Calculated properties

When a two-dimensional crystal of niobium(IV) telluride is calculated with GGA-PBE, the lowest Γ-point phonon frequency excluding acoustic modes (imaginary reported as negative) is 101.0 cm-1.